[r²SCAN] Li3MgSi2 (R3m): net magnetic moment μ = 0.00 Bohr magnetons per atom
[Boltzmann equation in PET-OMAD, on a structure that the potential relaxed and DFT didn't] calcite-type InBO3 (R-3c), temperature: 300: relative weight of the Wigner coherence term in κ_lat at 300 K (BTE with an ML interatomic potential) = 2 %, relative weight of the four-phonon channel in the scattering of phonons that carry heat, from MLIP-based Boltzmann transport at 300 K = 5 %, phonon mean free path at 50% cumulative lattice thermal conductivity at 300 K (BTE, machine-learning potential) = 49.3 nm
[HSE] scheelite-type HfGeO4: calculated energy band gap = 6.21 eV
[r²SCAN] MoRh2B2 (P31): ρ = 9.84 g/cm³, ΔE vs. competing phases = 95 meV/atom, atomization energy per atom = 6.11 eV per atom, N(E_F) = 0.50 per eV per atom
[r²SCAN] KCu10Se2 (P4/mmm): resistivity ρ at 300 K = 18.5 uOhm cm
[r²SCAN] Li2WO4 (I-4): formation energy = -2.37 eV per atom [observed: Li2WO4 (trigonal, R-3): formation enthalpy -1604 kJ/mol]
[r²SCAN] Mn3GeN (I4/mcm): formation energy = -0.39 eV per atom
[r2SCAN+D3] Ba3N (P63/mcm): cell volume per atom = 44.8 Å³ per atom